Calculated properties

Compound; Space group; System; Functional; Remark; γ_surf [J/m^2]
NaSr3Sb2H; No. 71; (100) slab, 4.7 Å thick film; PET-MAD-S 1.6 (machine-learned potential); -; 0.63
GaAl4N2P3; No. 119; (100) slab, 3.6 Å thick film; MACE-MPA-0+D3(BJ) (machine-learned potential); -; 1.08
Ta2MoN3; No. 26; (010) slab, 8.9 Å thick film; HSE; doubtful: it includes the strain energy of another functional's geometry; 3.07
Fe3Co2Pt4; No. 12; (100) slab, 7.9 Å thick film; GGA-PBEsol; -; 2.43
Sc3MnC3; Cmcm; (001) surface, 7.0 Å film; r²SCAN; -; 1.47
Ni3AgSn2Bi; No. 8; (010) slab, 6.3 Å thick film; HSE; doubtful: it includes the strain energy of another functional's geometry; 0.92
ZrIrAs; No. 44; (100) slab, 6.2 Å thick film; SevenNet-l3i5 (machine-learned potential); -; 1.69
TiNb2CN2; I4/mmm; (110) surface, 4.3 Å film; HSE; doubtful: it includes the strain energy of another functional's geometry; 1.47
In2AsSb; No. 26; (110) slab, 7.7 Å thick film; TM; doubtful: it includes the strain energy of another functional's geometry; 0.42
YPt2Sn; No. 194; (10-10) slab, 11.7 Å thick film; HSE; doubtful: it includes the strain energy of another functional's geometry; 1.73
Ag3Zn4Al4; No. 2; (100) slab, 14.1 Å thick film; HSEsol; doubtful: it includes the strain energy of another functional's geometry; 1.14
EuHg3; P63/mmc; (0001) surface, 7.6 Å film; PET-OMat-S (machine-learned potential); not the ground state; 0.40
Ba2CaBiO6; No. 148; (11-20) slab, 12.3 Å thick film; HISS; doubtful: it includes the strain energy of another functional's geometry; 0.80
Rh2NiAl3; No. 123; (110) slab, 8.4 Å thick film; r²SCAN; -; 1.85
ScZrZn2; No. 225; (110) slab, 11.6 Å thick film; OFR2; doubtful: it includes the strain energy of another functional's geometry; 1.55
YCu4; No. 139; (001) slab, 6.7 Å thick film; r²SCAN; -; 1.26
Ta2Cr; I4/mmm; (001) surface, 9.7 Å film; HISS; doubtful: it includes the strain energy of another functional's geometry; 2.50
MnFe2; No. 69; (001) slab, 11.9 Å thick film; GGA-PBEsol; -; 2.93
Mn2Fe3Pt2Ni3; No. 99; (110) slab, 7.3 Å thick film; MACE-MPA-0 (machine-learned potential); not the ground state; 1.97
TiGa2; No. 141; (001) slab, 18.1 Å thick film; HSE; doubtful: it includes the strain energy of another functional's geometry; 1.37
Sr3CaZn2; No. 99; (110) slab, 10.9 Å thick film; DFT-LDA; doubtful: it includes the strain energy of another functional's geometry; 0.56
In3Te; P4/mmm; (110) surface, 11.1 Å film; HSE; doubtful: it includes the strain energy of another functional's geometry; 0.26
AuCuIn; I4/mmm; (001) surface, 13.6 Å film; r2SCAN+SOC; doubtful: it includes the strain energy of another functional's geometry; 0.79
Au8In2Ge; No. 71; (001) slab, 5.9 Å thick film; GGA-PBEsol; -; 0.97